## Ba<sub>4</sub>N<sub>2</sub>HCl (R-3m)
DFT (PBEsol) results
Debye temperature Θ<sub>D</sub> from the average sound velocity: 225.8 K

## MgSeO4 (Pmn21)
DFT (PBEsol) results
total (electronic + ionic) dielectric constant: 7

## corundum vanadium(III) oxide, -3% biaxial strain in the (10-10) plane
r2SCAN meta-GGA results
remark: doubtful
E(ε) − E(0): 10.11 meV/atom
average in-plane stress (tensile positive): -7.588 GPa

## NiCoSi<sub>2</sub> (P2<sub>1</sub>), on the lattice of IrCoSi2
optB88-vdW results
N(E) within ~0.2 eV of E<sub>F</sub>: 0.467 states/eV per atom

## SrCa3S4 (P4/mmm), -0.75% uniaxial strain along [110]
r2SCAN meta-GGA results
unit-cell edge length a: 4.087 Å
unit-cell parameter c: 11.58 Å
theoretical density: 2.886 g/cm³
mean NN distance: 2.842 Å
d<sub>min</sub>(Ca–first shell): 2.818 Å
largest Ca–ligand distance in the first coordination shell: 2.946 Å

## ordered RbAgSe<sub>0.5</sub>Te<sub>0.5</sub> (P-6m2), -2% biaxial strain in the (10-10) plane
PET-MAD-S 1.6 (machine-learned potential) results
remark: without LO-TO splitting
top zone-centre optical mode: 163 1/cm

## TaTiGe<sub>2</sub>Si<sub>2</sub> (C2/m)
AM05 results
remark: doubtful: it includes the strain energy of another functional's geometry
enthalpy of formation: -0.4 eV/atom

## wurtzite zinc selenide, +1.8% shear strain between [11-20] and [1-100]
HSE06 hybrid DFT results
calculated direct gap E<sub>g</sub>,dir: 2.427 eV
experimental value: unstrained ZnSe (wurtzite, P63mc): band gap 2.83 eV (300 K, direct)